Simulation summary

Compound, Symmetry, System, Method, Remark, Result
"SiO₂(101) (α-cristobalite, 4.9 single silanols/nm²)", -, "band of the twist of CH2 bonded to C and N (mixed with the rock of CH3 bonded to C; one mode per cell) at the reacting site after the step O-SiMe3* + SiH2(NEt2)2 → O-SiH2(NEt2)* + SiMe3(NEt2) (earlier: SiMe3(NMe2) binds at O-H and loses NMe2 as HNMe2), cell covering 1.6 square nanometres", r²SCAN+rVV10, the product may have lower forms, assigned motion's contribution to the vibrational band 76 %
transition state for gas-phase ligand exchange between Ti(CH₃)Br₃ and Al(CH₃)₃ to give Ti(CH₃)₂Br₂ and Al(CH₃)₂Br, -, "2-step reaction in the singlet state, step 2", ωB97X-D3(BJ), -, Al–Br distance (bond formed in the reaction) 2.33 Å; MBO of the Al–Br bond that forms in the reaction 0.83
hydroxyl-covered α-Al₂O₃(0001) surface bearing 15.3 bridging OH groups nm⁻², -, "reaction O-H* + Ni(iPr-amd)2 → O-Ni(iPr-amd)* + HiPr-amd (first ligand exchange; iPr-amd = N,N'-diisopropylacetamidinato), cell cross-section 1.37 nm² parallel to the surface", r²SCAN+rVV10, crowded by its periodic images, ΔZPE‡ (transition state minus adsorbed state) -0.13 eV; zero-point energy correction to the transition-state energy relative to the separated reactants -0.11 eV
freestanding (010)-oriented monoclinic Hf₀.₅Zr₀.₅O₂ (P21/c) thin film with a thickness of 5 cation layers, -, "interleaved Hf and Zr atomic planes, adsorbate-free", HSE06 on r²SCAN+rVV10 geometries, not checked against measurements, surface energy γ (mean of both faces) 1.37 J/m2; energy difference E − Em (m: bulk monoclinic P21/c phase) 453.7 meV per cation; size of the vacuum-level shift from one face to the other 0.01 eV
monoclinic HfO2, P21/c, "Al on Hf's site next to Al on Hf's site, charge -1, spin 1/2, about C1 symmetry, nucleus: Hf with 7 O at 2.02 to 2.32 Å, 2.18 Å from the atom with the most spin", PBEsol on HSE06 geometries, this charge is never the stable one; the isotropic part lacks core polarization, isotropic component of the ¹⁷⁷Hf hyperfine tensor 0.42 MHz; axial part (A∥ − A_iso)/2 of the ¹⁷⁷Hf hyperfine tensor 1.39 MHz
OH-terminated m-ZrO₂(001) (7.5 bridging OH nm⁻²), -, "C atom (in C6H17HfN2O; bonded to 3 H and N; one of 2 alike) of the adsorbed product of the step O-Hf(NEtMe)3* + H2O → O-Hf(NEtMe)2(OH)* + HNEtMe (earlier: Hf(NEtMe)4 binds at O-H and loses NEtMe as HNEtMe), θ = 0.93 nm⁻²", HSE06 ΔSCF on r²SCAN+rVV10 geometries, "its lab check passed, but had no case like this; the product may have lower forms", "C 1s binding energy (referenced to the vacuum level of the adsorbate-free surface, calibrated to one measured line) 290.21 eV"
O_i point defect near the interface of a-Al₂O₃ on a-InGaZnO₄, -, "4.4 Å inside a-InGaZnO₄ from interface 1, coordinated by 2 O (q = +2) or by 2 Ga and 1 Zn (q = -2)", r2SCAN, one site in one model; a metastable level in HSE06; the glass itself may hold the carrier; includes a wider rearrangement of the stack; its depth differs with its charge; the same calculation in HSE06 missed its lab check, (+2/+1) charge transition level above the VBM of amorphous InGaZnO₄ 0.13 eV
tetragonal lead titanate, -, Rh incorporated on the Ti sublattice, r²SCAN with HSE06 band edges, such peaks were too low in GaN, emission peak energy for radiative electron capture in charge state 0 1.43 eV
diamond-cubic germanium, -, "pair made of a substitutional In impurity and the F interstitial, lowest-energy structure taken separately for each charge", HSE06, -, "relaxation volume of the defect with charge 0 26.2 Å3; min. slope of formation energy vs. (001) biaxial tensile strain across orientational variants of the defect, charge 0 -157 meV/%; (dE_f/dε_∥)_max over orientations, (001) biaxial strain, tension positive, q = 0 -149 meV/%; strain sensitivity of the defect formation energy under [110] uniaxial tensile stress, signed minimum over orientations (q = 0) -102 meV/%; maximum ∂E_form/∂ε over orientations, uniaxial tension along [110] with lateral relaxation, charge state 0 -51 meV/%"
diamond cubic Si, Fd-3m, "Au on Si's site next to interstitial Fe, charge +1, spin 1, about Cs symmetry, nucleus: Si with 4 Si at 2.34 to 2.40 Å and 1 Fe at 2.57 Å, 2.57 Å from the atom with the most spin", PBEsol on HSE06 geometries, another electronic state than HSE06's; may be spin-contaminated; the isotropic part lacks core polarization, isotropic part of the ²⁹Si hyperfine tensor -7.67 MHz; ²⁹Si anisotropic hyperfine parameter b (with A∥ = a + 2b) 2.43 MHz
the gas-phase ion-pair formation e⁻ + Zr(NMe2)3(SMe) → Zr(NMe2)3⁺ + SMe⁻ + e⁻, -, -, PBE0-D3(BJ)//ωB97X-D3(BJ), not checked against measurements, 0 K thermochemical threshold energy 7.22 eV
O_i point defect near the interface of a-Al₂O₃ on a-InGaZn₄O₇, -, "0.1 Å inside a-Al₂O₃ from interface 1, coordinated by 2 O (q = +2) or by 2 Al and 3 Zn (q = -2)", TASK, one site in one model; one charge is only metastable; the glass itself may hold the carrier; not converged with the cell's size; its depth differs with its charge; the same calculation in HSE06 missed its lab check, (+1/0) charge transition level above the VBM of amorphous InGaZn₄O₇ -0.11 eV
chlorine-passivated Si₀.₅Ge₀.₅(100)-2×1 surface (one Cl on each dimer atom), -, "C atom (in CH3In; bonded to 3 H and In) of reacted InMe3 (split into CH3ClIn (with Cl from the slab, on Si) and C2H6 (with no bond to the surface)), θ = 0.82 nm⁻²", HSE06 ΔSCF on r²SCAN+rVV10 geometries, "its lab check passed, but had no case like this; one random arrangement of the alloy; other products may be lower", "C 1s binding energy (referenced to the vacuum level of the adsorbate-free surface, calibrated to one measured line) 288.84 eV"
3C-SiC, F-43m, "Sc on C's site, charge +1, Sc relaxed off the site, like an interstitial beside a vacancy", PBEsol (partly with r²SCAN force constants) + T-matrix, "not checked against measurements; the defect's scattering is probably a little low; a charged defect's resonance can depend on the cell's size; from a small supercell, whose images affect the defect strongly", lowest phonon resonance frequency (sharp or broad resonance) in the scattering phase shifts 5.8 THz
tantalum trialuminide (TaAl₃), I4/mmm, "D0₂₂, ideal tension in [100], relaxed transverse and shear stresses", r2SCAN, -, stiffness of the softest long-wavelength acoustic mode at a tensile strain of 10% 47.1 GPa; stiffness of the softest long-wavelength acoustic mode at a tensile strain of 12.5% 27.3 GPa
Ga diffusion in bulk Cu, -, -, RPBE, the same calculation in r2SCAN missed its lab check, diffusion barrier of the Ga_CuV_Cu pair 0.71 eV